| Formula | Case | Functional | Remark | Ir 4f7/2 core-level binding energy (CLBE, Fermi-level reference, aligned to one measured peak) [eV] | Ir 4f7/2 core-level shift with respect to the substrate line [eV] | Initial-state contribution to the Ir 4f7/2 core-level shift relative to the substrate peak [eV] | Core-hole screening contribution to the Ir 4f7/2 BE shift relative to the substrate signal [eV] |
|---|---|---|---|---|---|---|---|
| pristine iridium (111) substrate | surface Ir atom (bonded to 9 Ir, and to Cl of the adsorbate; level with the adsorbate-free surface's top heavy atom; one of 6 alike) beside the adsorbed product of the step MoCl4* → MoCl3* + Cl* (earlier: MoCl5 dissociates at its bond to Cl), coverage 0.98 per nm² | r2SCAN ΔSCF on r2SCAN+rVV10 geometries | its lab check passed, but had no case like this; the product may have lower forms | 60.50 | -0.31 | -0.35 | 0.04 |